1. Si-doped γ-InSe (space group R3m), 2% Si on the In sublattice, 3.4×10²⁰ cm⁻³, 3D bulk layered phase, charge-neutral ordered dopants, site bonded to 3 Se and 1 In, lower half of its layer along z, undoped r2SCAN+rVV10 cell, 3m dopant site, no spin-orbit: r2SCAN on r2SCAN+rVV10 geometries (remark: the same calculation in HSE06 missed its lab check; another form is close in energy, and other methods may prefer it) calculated shift in bandgap energy from the undoped to the doped crystal (host-like band edges) -0.024 eV
2. InAl3P4 (P-43m), interstitial Mo, an ordered alloy, in the growth that favours it most, with chemical potentials relative to the elements of -0.66 eV for Mo: r2SCAN with HSE06 band edges (remark: a lower state may be missing; an unsure finite-size correction; not checked against measurements) formation energy at the VBM for charge state +3 1.77 eV
3. α-aluminum oxide, Y_Al-N_O associate, ground-state structure at each charge state q: HSE06 (remark: the supercell may bias an open shell's anisotropy; not checked against measurements) rate of change of formation energy with (001) in-plane biaxial tensile strain at charge 0 -477 meV/%, strain sensitivity of the defect formation energy under [100] uniaxial tensile stress, signed minimum over orientations (q = 0) -173 meV/%, strain derivative of the defect formation energy for uniaxial stress along [100] (tensile strain positive), charge state 0, maximum over defect orientations -162 meV/%
4. α-cristobalite SiO2(101) slab with 4.9 single Si–OH groups per square nanometer of surface, reaction Al-O-H* + SiH(NMe2)3 → Al-O-SiH(NMe2)2* + HNMe2 (next cycle's ligand exchange; following O-H* + AlMe3 → O-AlMe2* + CH4 and then O-AlMe2* + H2O → O-AlMe(OH)* + CH4 and then O-AlMe(OH)* + H2O → O-Al(OH)2* + CH4; the grafted Al is bonded to one O and one OH of the surface), 1.63 nm² supercell: r2SCAN+rVV10 (remark: the starting surface has a lower form) μ_after − μ_before for the surface in this step (per cell, outward component, without any gaseous product) -0.05 e Å
5. Langmuir–Hinshelwood step MoF6* + BH2* → MoF5* + BH2F* on Mo(111): harmonic transition-state theory on rev-vdW-DF2 (remark: this method missed its lab check on barriers; the path may rise further; only an estimate, as no saddle converged) log10 k_fwd (s⁻¹ per site, unit coverages) at 200 °C 8.3, log10 k_fwd (s⁻¹ per site, unit coverages) at 300 °C 8.8, log10 k_fwd (s⁻¹ per site, unit coverages) at 400 °C 9.2, log10 k_b (s⁻¹ per site, unit coverages) at 300 °C -3.4
6. MoI4 adsorbate on a tetragonal MoSi2(112) slab with Si termination and a pre-existing I adlayer of 5.6 atoms nm⁻², surface cell area 1.24 nm²: r2SCAN+rVV10//rev-vdW-DF2 (remark: the same calculation in rev-vdW-DF2 missed its lab check on clean surfaces; the surface itself rearranges; an adsorbed state may be short-lived; it may split as it lands; the search may have missed a lower arrangement of the layer; it binds differently on the clean surface) weakening of adsorption relative to the clean surface (positive if weaker) 2.90 eV
7. the reaction AlHI* → AlH* + I* on Al-terminated NiAl(100): harmonic transition-state theory on RPBE//rev-vdW-DF2 log10(k_f/s⁻¹) at 200 °C 7.6, log10(k_f/s⁻¹) at 300 °C 8.4, log10(k_f/s⁻¹) at 400 °C 9.0, log10 k_b (s⁻¹ per site, unit coverages) at 300 °C 4.6
8. polar orthorhombic (Pca21) HfO2 with Al on 6.25% of the cation sites and Nb on 6.25% of the cation sites, (001) film at 0% biaxial strain, one quasi-random Hf28Al2Nb2O64 cell, uniform polarization reversal with the polar and spacer layers swapping roles: HSE06 on r2SCAN+rVV10 geometries calculated E_g (at the transition state) 4.70 eV